Within PBEsol, LaIrGa3 in I4mm is found to have an electrical resistivity at 300 K of 34 uOhm cm.
AgAl7 in Cmmm (constrained to the CuAl7 lattice) was studied in PBEsol, where its electrical resistivity at 300 K equals 5 uOhm cm.
LaPd2Al in P63/mmc was studied in PBEsol, where its electrical resistivity at 300 K equals 19 uOhm cm.
Within PBEsol, PtCd3 in Pmmm is found to have an electrical resistivity at 300 K of 7 uOhm cm.
Within r2SCAN, Zr6AlC in R-3 (remark: doubtful) is found to have an electrical resistivity at 300 K of 142 uOhm cm.
Within PBEsol, Au2Cu2In in C2/m is found to have an electrical resistivity at 300 K of 7 uOhm cm.
Within r2SCAN, HfNbBN in R3m (constrained to the HfNbCN lattice) is found to have an electrical resistivity at 300 K of 24 uOhm cm.
LaRh2PtB in P4/mmm was studied in r2SCAN, where its electrical resistivity at 300 K equals 20 uOhm cm.